Computed values

The (10-10) surface of Ti10Ga3Sb3 (P-62m) was studied in learned potential, on a structure that it relaxed and DFT didn't, where its ML-potential ΔE_ads(CO) on the ML-relaxed, not DFT-relaxed, structure equals -2.08 eV. Sc8As4Se3 (C2/m) was studied in DFT (r2SCAN), where its E_form equals -1.58 eV atom⁻¹. Ti7Ta(CO3)16 (P-1) was studied in DFT (r2SCAN), where its E_form equals -1.96 eV atom⁻¹. Sc17B36Sb (R-3m) was studied in DFT (r2SCAN), where its atomic volume equals 10.1 Å³/atom. Within hybrid DFT (HSE06), beta1-potassium hexafluorouranate(IV) is found to have a theoretical band gap of 3.57 eV. Within DFT (r2SCAN), MnRhBe2 (Fm-3m) is found to have a shear modulus μ of 103 GPa and a Young's modulus (Y) of 259 GPa. the Ag2HgSnTe2Se2(100) surface (C2) was studied in HSE06, as a correction to r2SCAN+rVV10, where its HSE06 depth of the valence band maximum below the vacuum level equals 5.19 eV and its hybrid-functional (HSE06) electron affinity at the most stable facet equals 4.69 eV. Within DFT (r2SCAN), Rb2NaYCl6 (Fm-3m) is found to have a shear modulus μ of 12 GPa and a Young's modulus (Y) of 31 GPa.